First-principles data

We ran GW (G0W0 from r2SCAN) on Pb2Sb2O7 (Imma) and found that its theoretical minimum direct band gap is 3.395 eV.
When TaVN$_{2}$ (#157) is calculated with DFT (r2SCAN), the average volume per atom is 10.3 Å^3/atom.